Calculated properties

[r2SCAN ΔSCF on r2SCAN+rVV10 geometries] bare, unpassivated (-111) surface of the monoclinic polymorph of ZrO2, surface Zr atom (bonded to 6 O, and to Cl of the adsorbate; 1.1 Å below the adsorbate-free surface's top heavy atom; one of 2 alike) beside intact adsorbed SiHCl3, surface coverage 0.75 nm⁻² (remark: its lab check passed, but had no case like this; its calibration, in a metal, may not carry over; at best metastable, as a reacted form is lower; less sure for a transition metal in a compound): BE(Zr 3d5/2) relative to E_vac of the surface prior to adsorption (single-line experimental calibration) = 186.84 eV